Calculated properties

α-quartz silica, Be replacing Si, energetically preferred configuration in each charge state / DFT-HSE06 (remark: the spin is unsure; depends on the cell's size; not checked against measurements) / V_rel (q = 0) 8.7 Å³ / rate of change of formation energy with (001) in-plane biaxial tensile strain at charge 0 -81 meV/% / lowest slope of formation energy vs. tensile strain among defect orientations, uniaxial stress along [100], charge 0 -66 meV/% / rate of change of the formation energy with uniaxial-stress tensile strain along [100], q = 0, highest value over orientations 11 meV/%
IGZO (InGaZnO4) (#10), N interstitial, no cation disorder, lowest-energy geometry found on the diffusion pathway / DFT-HSE06 (remark: a rival form or path lies close; not checked against measurements) / Ω_rel for q = -1 with EF at the valence-band maximum 10.5 Å³ / relaxation volume in charge state -1 with the Fermi level at the conduction band minimum 6.8 Å³
zincblende SiGe, germanium–silicon divacancy, ordered alloy, ground-state structure in each charge state / DD-r2SCAN (remark: the spin is unsure; not checked against measurements) / Ω_rel for q = -3 with EF at the valence-band maximum -32.9 Å³ / relaxation volume in charge state -3 with the Fermi level at the conduction band minimum -25.0 Å³ / biaxial strain coefficient of the defect formation energy ((001) plane, tensile positive), lowest value over all orientations, charge state -3, Fermi energy at the valence-band edge 195 meV/% / max. slope of formation energy vs. (001) biaxial tensile strain across orientational variants of the defect, q = -3, EF = VBM 249 meV/% / strain derivative of the defect formation energy for uniaxial stress along [110] (tensile strain positive), charge state -3, EF at the VBM, minimum over defect orientations 70 meV/% / max ∂E_form/∂ε for [110] uniaxial stress, tension positive, maximum taken over orientations, charge state q = -3, εF = VBM 169 meV/%
monoclinic zirconia (#14), W replacing Zr, energetically preferred configuration in each charge state / DD-r2SCAN (remark: not checked against measurements) / Ω_rel for q = +1 with EF at the valence-band maximum -5.6 Å³ / relaxation volume in charge state +1 with the Fermi level at the conduction band minimum -5.3 Å³